When tetragonal In4Sr3Y in No. 123 is calculated with r2SCAN, the Im ε_inter at ħω = 0.5 eV is 60, the Im ε_inter at ħω = 0.75 eV is 27, the Im ε_inter at ħω = 1 eV is 21, the Im ε_inter at ħω = 1.25 eV is 17, the Im ε_inter at ħω = 1.5 eV is 18 and the Im ε_inter at ħω = 2 eV is 16.

When La3Cu4P4F2 in I4/mmm is calculated with r2SCAN, the Im ε_inter at ħω = 3 eV is 15 and the Im ε_inter at ħω = 5 eV is 6.6.

We ran r²SCAN+rVV10 on rhombohedral ZrF (zirconium(I) fluoride) in No. 166 and found that its Im ε_inter at ħω = 0.5 eV is 10, its Im ε_inter at ħω = 0.75 eV is 8.6, its Im ε_inter at ħω = 1 eV is 7.3, its Im ε_inter at ħω = 1.25 eV is 6.8, its Im ε_inter at ħω = 1.5 eV is 6.5 and its Im ε_inter at ħω = 2 eV is 9.8.

We ran r²SCAN+U on Magnéli phase O9V5 and found that its Im ε_inter at ħω = 0.5 eV is 12, its Im ε_inter at ħω = 0.75 eV is 12, its Im ε_inter at ħω = 1 eV is 12, its Im ε_inter at ħω = 1.25 eV is 8.1, its Im ε_inter at ħω = 1.5 eV is 6.6 and its Im ε_inter at ħω = 2 eV is 3.8.

We ran r2SCAN on Th6Mn23-type Fe23Yb6 in No. 225 and found that its Im ε_inter at ħω = 0.5 eV is 99, its Im ε_inter at ħω = 0.75 eV is 50, its Im ε_inter at ħω = 1 eV is 41, its Im ε_inter at ħω = 1.25 eV is 29, its Im ε_inter at ħω = 1.5 eV is 23 and its Im ε_inter at ħω = 2 eV is 18.

When monoclinic Cu3La2Ni2 in No. 12 is calculated with r2SCAN, the Im ε_inter at ħω = 3 eV is 13 and the Im ε_inter at ħω = 5 eV is 5.1.

When tetragonal Ga2Rh3Ti in No. 123 is calculated with r2SCAN, the Im ε_inter at ħω = 0.5 eV is 25, the Im ε_inter at ħω = 0.75 eV is 25, the Im ε_inter at ħω = 1 eV is 33, the Im ε_inter at ħω = 1.25 eV is 34, the Im ε_inter at ħω = 1.5 eV is 20 and the Im ε_inter at ħω = 2 eV is 19.

When tetragonal BiGaIn2 in No. 123 is calculated with r²SCAN+rVV10, the Im ε_inter at ħω = 3 eV is 11 and the Im ε_inter at ħω = 5 eV is 2.0.

We ran r2SCAN on orthorhombic Au5CuSc6 in No. 65 and found that its Im ε_inter at ħω = 0.5 eV is 84, its Im ε_inter at ħω = 0.75 eV is 32, its Im ε_inter at ħω = 1 eV is 13, its Im ε_inter at ħω = 1.25 eV is 7.5, its Im ε_inter at ħω = 1.5 eV is 6.8 and its Im ε_inter at ħω = 2 eV is 5.6.

When HfCrAs2 in P-3m1 is calculated with r2SCAN, the Im ε_inter at ħω = 0.5 eV is 47, the Im ε_inter at ħω = 0.75 eV is 31, the Im ε_inter at ħω = 1 eV is 27, the Im ε_inter at ħω = 1.25 eV is 33, the Im ε_inter at ħω = 1.5 eV is 20 and the Im ε_inter at ħω = 2 eV is 12.

When tetragonal CuPd4Pt5 in No. 123 is calculated with r2SCAN, the Im ε_inter at ħω = 3 eV is 11 and the Im ε_inter at ħω = 5 eV is 4.3.

We ran r2SCAN on Nd2Ni5B4 in C2/m and found that its Im ε_inter at ħω = 0.5 eV is 45, its Im ε_inter at ħω = 0.75 eV is 39, its Im ε_inter at ħω = 1 eV is 32, its Im ε_inter at ħω = 1.25 eV is 31, its Im ε_inter at ħω = 1.5 eV is 25 and its Im ε_inter at ħω = 2 eV is 16.